Simulation summary

formula & symmetry & case & method & remark & result \\
\hline
reaction PtO(Cp)* → PtO* + (Cp)* on Pt(111) & - & - & r²SCAN+rVV10//rev-vdW-DF2 & the same calculation in rev-vdW-DF2 missed its lab check; an adsorbate's ring lies on the surface, and has nearly left its metal & E_TS − E_IS, with the adsorbed reactant as initial state 0.68 eV \\
diffusion of subsurface O toward the Si/Ti-terminated Ti5Si3(0001) surface & - & 4.2 O/nm² adlayer (2/cell), weakest-bound atom, 2.15–4.3 Å deep → subsurface ≤ 2.15 Å deep, most stable site of each range, rest on the surface & RPBE on rescaled rev-vdW-DF2 geometries & not checked against measurements; run without spin, though it may be magnetic & overall energy barrier without zero-point correction 2.71 eV \\
amorphous SiO2 surface model (OH coverage = 4.1 nm⁻²) & - & band of the Mo-O stretch of O bonded to Mo (one mode per cell) at the reacting site before the step O-H* + O-MoOCl3* → (O)2MoOCl2* + HCl (earlier: MoOCl4 binds at O-H and loses Cl as HCl), lateral cell size 1.5 nm² & r²SCAN+rVV10 & not checked against measurements; one small patch, and a learned potential made the glass & IR intensity per cell with the field normal to the surface 11 km/mol \\
zinc-blende InP & #216 & Sn substitutional on In adjacent to a P monovacancy (Sn(In)–V(P)), charge +1, spin 1/2, about Cs symmetry, nucleus: In with 4 P at 2.55 to 2.57 Å, 7.22 Å from the atom with the most spin & DD-PBE0 on HSE06 geometries & this charge is never the stable one; rough, as it's sensitive to the k-mesh; the isotropic part lacks core polarization & A_iso(¹¹⁵In) 57.2 MHz; anisotropic ¹¹⁵In hyperfine interaction constant b (A∥ = a + 2b) 2.64 MHz \\
reaction 5 Ni(CH2CHCH2)Cp(g) + 13 Al(C2H5)3(g) → Ni5Al3(s) + 5 Al(C2H5)2Cp(g) + 5 Al(CH2CHCH2)(C2H5)2(g) + 19 C2H4(g) + 19/2 H2(g) & - & - & ωB97M(2) with measured sublimation enthalpies and rev-vdW-DF2's formation energy of the solid & the same calculation in ωB97M-V missed its lab check & change in enthalpy on reaction, ΔH, at 298 K 13.65 eV \\
EtSH adsorbed on amorphous Ta2O5 with 4.7 OH per nm² & - & intact molecule, surface coverage 0.79 nm^-2 & r²SCAN+rVV10 & not checked against measurements; one small patch, and a learned potential made the glass; the surface is metastable, as it has a lower form & E_slab+ads − E_slab − E_ads,free -0.91 eV \\
rutile GeO2 & P42/mnm & Mn on Ge's site, charge -1, spin 2, about D2h symmetry, nucleus: O with 2 Ge at 1.81 Å and 1 Mn at 2.04 Å, 2.04 Å from the atom with the most spin, mean of 2 alike & HSE06 hybrid DFT & - & N_p↑ − N_p↓ in the atom's PAW sphere 0.037 electrons \\
amorphous InGaZnO_x (In/Ga/Zn molar ratio 2/1/3) & - & O atom (bonded to 1 Ga and 2 Zn; 2.59 Å from the defect) at interstitial H (charge -1; as a hydroxyl; nearest metals In at 2.5 Å, In at 2.5 Å, Zn at 2.9 Å, In at 2.9 Å and Zn at 3.0 Å) & r2SCAN meta-GGA & such values missed their lab check; a learned potential made the glass; metals trap two of the electrons, and in HSE06 such forms are almost never as stable as charge +1; includes a lasting rearrangement of the glass & oxygen-17 quadrupolar coupling C_Q 4.16 MHz; asymmetry parameter of the nuclear quadrupole interaction 0.44 \\
wurtzite GaN with In on 8.33% of the cation sites & - & (0001) film at -2% biaxial strain, one quasi-random Ga44In4N48 cell, uniform polarization reversal through the layered hexagonal structure & DFT (PBEsol) & the same calculation in r2SCAN+rVV10 missed its lab check; real films switch at far lower fields & forward-switching intrinsic E_c, from the steepest gradient of the energy–polarization path 51.3 MV/cm; intrinsic E_c from the steepest slope of the path (backward) 51.2 MV/cm \\
thermal ALD of Ir on Ir(111) from Ir(cod)Cp, then O2 & - & doses: 10 Pa for 2 s then 100 Pa for 10 s, with 5 s purges, cod: 1,5-cyclooctadiene & a mean-field microkinetic model on optB88-vdW//rev-vdW-DF2 (worse than guessing on published processes) & this model missed its lab check; the model has no sink for the precursor's carbon, so any that stays limits growth & lower limit of the ALD temperature window (scanned from 50 to 400 °C) 300 °C \\
BPSG (Si28B6P4O75 model, Si:B:P = 14:3:2) & - & reaction P=O + H2 → P(H)-OH of one molecule with one P=O bond, for a typical P=O bond of 1.45 Å, d(P–O) = 1.45, 1.56, 1.56, 1.58 Å at the attacked P, doubly bonded O coordinated to 1 P & transition-state theory on r²SCAN+rVV10 & not checked against measurements; the glass is a bond-switching model; no tunnelling or back reaction & log10 of the pre-exponential factor in s⁻¹ at 25 °C, including the zero-point contribution 13.4; log₁₀ of the elementary-step rate constant in s⁻¹ once the molecule has reached the bond, at 400 °C -1.2; common logarithm of the rate per bond in s⁻¹ at sorption equilibrium with 1 bar of gas at 400 °C -10.0; log10 of the pre-exponential factor in s⁻¹ at 400 °C, including the zero-point contribution 12.8; log₁₀ of the elementary-step rate constant in s⁻¹ once the molecule has reached the bond, at 900 °C 4.5; common logarithm of the rate per bond in s⁻¹ at sorption equilibrium with 1 bar of gas at 900 °C -2.9 \\
w-AlN & - & Y substitutional on Al adjacent to an Al monovacancy (Y(Al)–V(Al)), charge -3, atom: N with 3 Al at 1.77 to 2.13 Å and 1 Y at 2.08 Å, 2.1 Å from the defect & PBEsol ΔSCF on r²SCAN geometries & such values missed their lab check & N 1s XPS chemical shift relative to the defect-free host -2.84 eV \\
Ru(0001), with a full layer of H in fcc hollows & - & C atom (in C8H22N2Si; bonded to 3 C and N; C-C 1.52 to 1.53 Å, C-N 1.54 Å) of reacted SiH2(NHtBu)2 (turned into C8H23N2Si (with H from the slab, on Ru)), coverage 0.63 per nm² & r²SCAN ΔSCF on r²SCAN+rVV10 geometries & not checked against measurements; other products may be lower & initial-state part of the C 1s shift (relative to C bonded to N and 3 C in gaseous SiH2(NHtBu)2, after adding the adsorbate-free surface's work function) 2.43 eV \\
elementary step *CH2CCH → *CHCCH + *H on tetragonal-phase MoSi2(110) with mixed Mo/Si termination & - & - & RPBE//rev-vdW-DF2 & - & E_TS − E_IS, with the adsorbed reactant as initial state 0.87 eV \\
amorphous hydrogenated carbon (a-C:H) containing 36 at.% hydrogen (C96H54 model) & - & reaction C-C + HBr → C-Br + H-C of one molecule with one C-C bond, at one 1.58 Å bond picked for a low transition state, with the attacked C bonded to 4 C, and the leaving C to 1 H and 2 C at angles of 110° and 125° to the bond & transition-state theory on r²SCAN+rVV10 & not checked against measurements; the glass is a bond-switching model; the molecule is no longer intact at the start; a higher saddle may lie on the way; no tunnelling or back reaction & log10 of the pre-exponential factor in s⁻¹ at 25 °C, including the zero-point contribution 11.5; log₁₀ of the elementary-step rate constant in s⁻¹ once the molecule has reached the bond, at 400 °C -2.0; log10 of the pre-exponential factor in s⁻¹ at 400 °C, including the zero-point contribution 11.7; log₁₀ of the elementary-step rate constant in s⁻¹ once the molecule has reached the bond, at 900 °C 3.9; log10 of the pre-exponential factor in s⁻¹ at 900 °C, including the zero-point contribution 11.8 \\
the reaction Si2H6* → 2 SiH3* on Rh(111) precovered with 2.5 Me-amd per nm² & - & 1.57 nm² cell, Me-amd: N,N'-dimethylacetamidinate & rev-vdW-DF2 & this method missed its lab check on clean surfaces' barriers; a bond is so stretched that an adsorbate may be little more than its pieces; the path may rise further; only an estimate, as no saddle converged; further bonds break past the saddle & reverse activation barrier from the separately adsorbed products 4.50 eV \\
antipolar orthorhombic (Pbca) ZrO2 with Sr on 3.12% of the cation sites and Nb on 6.25% of the cation sites & - & stress-free, one quasi-random Zr29Nb2SrO64 cell & DFT (PBEsol) & not checked against measurements & calculated electronic band gap (counting any defect levels) 3.1 eV \\
MgZnSe2 & P-4m2 & Rh on Zn's site, an ordered alloy & DD-RSH-CAM & - & ZPL for capture of a valence-band hole (initial charge state -1) 2.64 eV; Franck–Condon shift for hole capture at charge -1 0.46 eV; average vibrational quantum for hole capture by a center of charge -1 23 meV; lower-bound estimate of the Huang–Rhys parameter S for hole trapping in charge state -1 20.3; classical energy barrier for hole capture by multiphonon emission at charge -1 2.56 eV; emission peak energy for radiative hole capture in charge state -1 2.18 eV \\
bare rutile-phase TiO2(110) slab & - & etch step *Ti + *OH + HF(g) → *Ti-F + H2O(g) (HF turning OH into H2O; once the site has reacted with 1 HF), lateral cell area of 1.15 nm² & ωB97M-V//r²SCAN+rVV10 & not checked against measurements; a better way to the gas may need less; no saddle was found; sensitive to the slab's thickness & highest overall barrier between any state and a later state, with the desorption step counted 1.75 eV \\
H-terminated Si(111) (one H per surface Si) after addition of 5.2 HF per nm² & - & recoil ejection of H from the surface, T = 0 K, cell area A = 1.15 nm², E_recoil = 4.168 eV, outward and ⊥ surface, H bound to 1 surface Si, height −1.44 Å relative to the topmost atom, single trajectory & r²SCAN molecular dynamics & - & local magnetic moment in the atomic spheres of the H at 1.95 fs 0.00 μB; local magnetic moment in the atomic spheres of the H at 4.16 fs 0.00 μB; local magnetic moment in the atomic spheres of the H at 6.98 fs 0.00 μB; local magnetic moment in the atomic spheres of the H at 11.44 fs 0.32 μB; local magnetic moment in the atomic spheres of the H at 20.12 fs 0.36 μB; local magnetic moment in the atomic spheres of the H at 43.15 fs 0.38 μB \\
amorphous GaZnO_x (Ga/Zn = 1/5) & - & Zn atom (with a share of the trapped electrons; neighbours O at 1.99, 2.15 and 2.15 Å; nearest metal Zn at 2.42 Å; 1.63 Å from the defect) at an O vacancy (charge 0; the missing O was bonded to 1 Ga and 2 Zn; nearest metals Zn at 1.6 Å, Zn at 1.6 Å, Ga at 2.4 Å, Zn at 2.7 Å and Zn at 2.8 Å) & HSE06 ΔSCF on r²SCAN geometries & not checked against measurements; a learned potential made the glass & ΔBE(Zn 2p) relative to the Zn mean in the defect-free film -0.27 eV \\
β-Si3N4(0001) with NH2 and NH coverages of 6.0 and 6.0 nm⁻² & - & band of the antisymmetric Si-N stretch of NH bonded to two Si (2 modes per cell) at the reacting site after the step N-H* + HfI4 → N-HfI3* + HI, lateral cell size 1.5 nm² & DFT (PBEsol) & the product may have lower forms & ⟨d⟩ of the stretching bonds 1.716 Å \\
amorphous GaZnO_x (Ga/Zn = 1/2) & - & O atom (bonded to 2 Ga and 1 Zn; to 2 Ga and 2 Zn without the defect; 3.88 Å from the defect) at an O vacancy (charge 0; the missing O was bonded to 4 Zn; nearest metals Zn at 1.5 Å, Zn at 1.6 Å, Zn at 1.9 Å, Zn at 2.2 Å and Zn at 3.1 Å) & HSE06 on r²SCAN geometries & such values missed their lab check; a learned potential made the glass & oxygen-17 quadrupolar coupling C_Q -4.11 MHz \\
interstitial O defect in the near-interface region of a SiO2/4H-SiC(11-20) stack & - & 1.0 Å from interface 2 in a-SiO2, bonded to 2 Si for q = +2 and to 2 Si for q = -2 & r2SCAN meta-GGA & one site in one model; a metastable level in HSE06; its rebonding leaves an atom further out short of a bond; the same calculation in HSE06 missed its lab check & 0/-1 CTL referenced to the 4H-SiC VBM 2.47 eV; -1/-2 CTL referenced to the 4H-SiC VBM 1.45 eV \\
amorphous HfO2 between Ti3AlC(001) electrodes & - & added Al atom (bonded to 4 O at 1.74 to 1.81 Å; 2.9 Å into the amorphous HfO2 from the electrode's outer plane) at Al on Hf's site (2.9 Å into the amorphous HfO2 from the electrode's outer plane) in a stack & r²SCAN ΔSCF & atoms' shifts narrowly missed their lab check; one small model of the interface; includes a wider rearrangement of the stack; the stack's own moments are left out; the frozen core made Al's shifts 12% off in test molecules & shift in the aluminum 2p binding energy from its average in the interior of the electrode in the structure without the defect 3.47 eV \\
wurtzite GaN with Sr on 16.7% of the cation sites and Sn on 16.7% of the cation sites & - & stress-free, one quasi-random Ga32Sr8Sn8N48 cell, single domain & r²SCAN+rVV10 & the gap is narrow, which makes responses unsure; linear only in small strains & clamped-ion elastic stiffness constant c33 348 GPa \\
product complex of the gas-phase ligand exchange Ti(CH3)Cl3 + Al(N(CH3)2)3 → Ti(N(CH3)2)Cl3 + Al(N(CH3)2)2(CH3) & - & singlet state & ωB97X-D3(BJ) & - & Ti–C distance (bond broken in the reaction) 4.05 Å; Mayer bond order for the titanium–carbon bond that undergoes cleavage in the reaction 0.00; Al–N distance (bond broken in the reaction) 3.68 Å; Mayer bond order for the aluminum–nitrogen bond that undergoes cleavage in the reaction 0.00; Ti–N distance (bond formed in the reaction) 1.82 Å; Ti–N Mayer BO (bond made in the reaction) 1.30 \\
In–As oxidation by Cl2(aq) in InAs modeled as the In(OH)2(H2O)-AsH2 cluster & - & 3 more waters included explicitly, 1 mol dm⁻³ etchant, oxidation proceeds stepwise & ωB97M-V/SMD//B3LYP-D4 & this method missed its lab check; includes the metal's uptake of water; the metal may hold too few waters & electronic energy of the first intermediate relative to the separated reactants (with the bond whole and a new group other than water on the metal after the oxidant has split) -339.6 kJ/mol; electronic energy of the second intermediate relative to the separated reactants (with the bond whole and a new group other than water on the metal after the oxidant has split) -336.0 kJ/mol \\
monoclinic HfO2 & - & W substitutional on Hf adjacent to a Hf monovacancy (W(Hf)–V(Hf)), total magnetization (μB): 2 for q = +2, 1 for q = +1 & r2SCAN meta-GGA & the same atoms are lower as another defect; the pair isn't bound at some charges; such values missed their lab check & effective vibrational energy ħΩ of the charge +2 state along the +2/+1 configuration coordinate 25 meV; structural relaxation energy of the q = +1 state from the atomic positions of the q = +2 state 1.42 eV; Huang–Rhys factor in charge state +1, starting from the geometry of charge state +2 45; effective vibrational energy ħΩ of the charge +1 state along the +2/+1 configuration coordinate 28 meV; free-to-bound emission linewidth at 0 K (electron capture in charge state +2) 0.51 eV \\
IrAl & Pm-3m & Mg migration by the vacancy mechanism, on Ir's site, paired with a vacancy of Ir & optB86b-vdW on r²SCAN geometries & not checked against measurements & E_b(solute–vacancy), with E_b > 0 for attraction 0.10 eV \\
stibnite Sb2S3 & - & O substitutional on S (O(S)), 4c site, 3 Sb neighbors, mean distance 2.63 Å, chemical potentials giving the lowest formation energy: Δμ(O) = -2.11 eV, Δμ(S) = -0.2 eV (elemental references) & r²SCAN+rVV10 with HSE06 band edges & a lower state may be missing; not checked against measurements & formation energy at the VBM for charge state +2 0.79 eV; formation energy at the VBM for charge state 0 0.69 eV; formation energy at the VBM for charge state -2 3.86 eV; formation energy (E_F = E_g/2) 0.69 eV \\
a (111) superlattice of rock-salt MgO and ZnO & - & 2 and 1 cation planes in turn, stress-free, space group P-3m1, pseudocubic axes a ≤ b ≤ c & PBEsol on r²SCAN+rVV10 geometries & this method missed its lab check & high-frequency dielectric constant along a 3.70; relative permittivity at optical frequencies for E ∥ b 3.70; optical-frequency dielectric constant for E ∥ c 3.70 \\